Q: What does BLYP give for Y₇Au₂Te₂ in #44?
A: The density of electronic states g(E) within roughly 0.4 eV on either side of the Fermi level is 0.993 states/eV per atom.

Q: What does HSE06 hybrid DFT give for TiMoCo₆ in #123?
A: The density of electronic states g(E) within roughly 0.4 eV on either side of the Fermi level is 0.380 states/eV per atom.

Q: What does r²SCAN+rVV10 give for NbFe₄Pd in #216?
A: The density of electronic states g(E) within roughly 0.4 eV on either side of the Fermi level is 0.699 states/eV per atom, the spin polarization P close to the Fermi level is -44.13 % and the maximum local spin moment is 2.613 μB.

Q: What does HSE06 hybrid DFT give for a neutral Al vacancy in NbMoAlC in P63mc (32-atom cell)?
A: The density of electronic states g(E) within roughly 0.4 eV on either side of the Fermi level is 0.335 states/eV per atom.

Task: estimate the GGA-PBEsol result for I substituting for Te (next to 3 Ca and 3 Y) in CaY2Te3 in P-3m1 (1 in 27).
Answer: density of electronic states g(E) within roughly 0.4 eV on either side of the Fermi level 0.411 states/eV per atom

Task: estimate the HSE06 hybrid DFT result for MnPd₆In in #123.
Answer: density of electronic states g(E) within roughly 0.4 eV on either side of the Fermi level 0.509 states/eV per atom, spin polarization P close to the Fermi level -30.52 % and maximum local spin moment 4.442 μB

Task: estimate the r²SCAN+SOC result for La₂Zn₆Ge₃ in #189.
Answer: density of electronic states g(E) within roughly 0.4 eV on either side of the Fermi level 0.151 states/eV per atom

Task: estimate the r²SCAN+SOC result for a neutral Cu vacancy (V_Cu) in WMo₃Cu₂Al₁₀ in #65 (32 atoms/cell).
Answer: density of electronic states g(E) within roughly 0.4 eV on either side of the Fermi level 0.153 states/eV per atom

Q: What does GGA-PBEsol give for substitutional vanadium on the Ti site in TiMo₃Si₂C₆ in #156 (sublattice concentration 1/4)?
A: The density of electronic states g(E) within roughly 0.4 eV on either side of the Fermi level is 0.444 states/eV per atom.

Q: What does GGA-PBEsol give for Mg₄YPt₂ in #136?
A: The density of electronic states g(E) within roughly 0.4 eV on either side of the Fermi level is 0.531 states/eV per atom.

Task: estimate the DFT-LDA result for TaMo3C4 in Pm-3m.
Answer: density of electronic states g(E) within roughly 0.4 eV on either side of the Fermi level 0.529 states/eV per atom

Task: estimate the GGA-PBEsol result for a neutral Ni interstitial (Niᵢ) in gillardite (H₆Cu₃NiO₆Cl₂) (36 atoms/cell).
Answer: density of electronic states g(E) within roughly 0.4 eV on either side of the Fermi level 0.228 states/eV per atom, spin polarization P close to the Fermi level -19.32 % and maximum local spin moment 1.572 μB

Task: estimate the GGA-PBEsol result for substitutional Se on the Te site (Se_Te) in Nb₅Te₄ in #87 (sublattice concentration 1/12).
Answer: density of electronic states g(E) within roughly 0.4 eV on either side of the Fermi level 0.616 states/eV per atom

Task: estimate the vdW-DF3-opt2 result for a neutral Mg vacancy (V_Mg) (12-fold site) in SrMg₆Au₄ in #187 (33 atoms/cell).
Answer: density of electronic states g(E) within roughly 0.4 eV on either side of the Fermi level 0.419 states/eV per atom

Task: estimate the GGA-PBEsol result for Nb₂MoAl₁₂ in #8.
Answer: density of electronic states g(E) within roughly 0.4 eV on either side of the Fermi level 0.460 states/eV per atom and ΔH_mix relative to MoAl₄ (Cm) and NbAl₄ (Cm) 6.165 meV atom⁻¹

Q: What does r2SCAN meta-GGA give for substitutional Ge on the O site (Ge_O) in CuO in #131 (sublattice concentration 1/16)?
A: The density of electronic states g(E) within roughly 0.4 eV on either side of the Fermi level is 0.505 states/eV per atom.

Task: estimate the rVV10 result for WVS₂Se₂ in #1.
Answer: density of electronic states g(E) within roughly 0.4 eV on either side of the Fermi level 0.575 states/eV per atom

Task: estimate the HSE06 hybrid DFT result for substitutional In on the Sn site (In_Sn) in Au₂Zn₃Sn₂ in #194 (sublattice concentration 1/12).
Answer: density of electronic states g(E) within roughly 0.4 eV on either side of the Fermi level 0.279 states/eV per atom

Task: estimate the MS-PBEl result for h-W₂N₃.
Answer: density of electronic states g(E) within roughly 0.4 eV on either side of the Fermi level 0.367 states/eV per atom

Q: What does HSE12 give for substitutional Ag on the Ni site (Ag_Ni) (next to 3 Ge, 3 Ni, 1 Pt and 3 Si) in Pt₃Ni₅Ge₃Si₅ in #8 (sublattice concentration 1/10)?
A: The density of electronic states g(E) within roughly 0.4 eV on either side of the Fermi level is 0.235 states/eV per atom.

Task: estimate the GGA-PBEsol result for V₁₀Si₆C in #162.
Answer: density of electronic states g(E) within roughly 0.4 eV on either side of the Fermi level 0.695 states/eV per atom

Q: What does r²SCAN+D3(BJ) give for Cl substituting for Te (site 4 of 4) in HfSnS2Te2 in P3m1 (1 in 12)?
A: The density of electronic states g(E) within roughly 0.4 eV on either side of the Fermi level is 0.289 states/eV per atom.

Q: What does DFT-LDA give for Sn substituting for Y in YB6 in Pm-3m (1 in 8)?
A: The density of electronic states g(E) within roughly 0.4 eV on either side of the Fermi level is 0.128 states/eV per atom.

Q: What does GGA-PBEsol give for neutral B at an interstitial site (Bᵢ) in ZrCu₃ in #12 (36 atoms/cell)?
A: The density of electronic states g(E) within roughly 0.4 eV on either side of the Fermi level is 0.800 states/eV per atom.

Q: What does LAK give for substitutional Se on the S site (Se_S) (6-fold site) in Ta₃S₄ in #176 (sublattice concentration 1/16)?
A: The density of electronic states g(E) within roughly 0.4 eV on either side of the Fermi level is 0.370 states/eV per atom.

Task: estimate the HSE06 hybrid DFT result for a neutral Co-on-Mo antisite in TaMoCo5Al in Amm2 (32-atom cell) (remark: doubtful: the cells may be in different spin or electronic states, so their differences needn't come from the stated change).
Answer: density of electronic states g(E) within roughly 0.4 eV on either side of the Fermi level 0.380 states/eV per atom, spin polarization P close to the Fermi level 10.82 % and total spin magnetic moment of the cell 31.82 μB

Q: What does TASK give for substitutional Pb on the Ti site (Pb_Ti) in Ti₂AlN in #194 (with 25% lead) (remark: doubtful: the average over energy may be far from the value at the Fermi level itself, and can even change the other way)?
A: The density of electronic states g(E) within roughly 0.4 eV on either side of the Fermi level is 0.404 states/eV per atom.

Task: estimate the r2SCAN meta-GGA result for a neutral P-on-Sn antisite (P_Sn) in Ba₄SnP in #123 (24 atoms/cell).
Answer: density of electronic states g(E) within roughly 0.4 eV on either side of the Fermi level 0.537 states/eV per atom

Q: What does GGA-PBEsol give for substitutional Mg on the Sn site (Mg_Sn) (4-fold site) in La₂Pd₄Sn₃Ge in #21 (sublattice concentration 1/9)?
A: The density of electronic states g(E) within roughly 0.4 eV on either side of the Fermi level is 0.576 states/eV per atom.

Q: What does GGA-PBEsol give for alpha-Cu₂As₂O₇ (remark: not the ground state; doubtful: the moment doesn't fit the electron count, so bands are partly filled on this k-mesh)?
A: The density of electronic states g(E) within roughly 0.4 eV on either side of the Fermi level is 0.260 states/eV per atom, the spin polarization P close to the Fermi level is -4.95 % and the maximum local spin moment is 0.549 μB.

Task: estimate the mBEEF result for LiBa3Ru2O9 in P-3m1.
Answer: density of electronic states g(E) within roughly 0.4 eV on either side of the Fermi level 0.639 states/eV per atom

Task: estimate the GGA-PBEsol result for MnFe₃Pt₂Al₆ in #107.
Answer: density of electronic states g(E) within roughly 0.4 eV on either side of the Fermi level 0.673 states/eV per atom, spin polarization P close to the Fermi level -40.85 %, maximum local spin moment 1.624 μB and ΔH_mix relative to Fe₂PtAl₃ (P4/mmm) and Mn₂PtAl₃ (P4/mmm) 5.330 meV atom⁻¹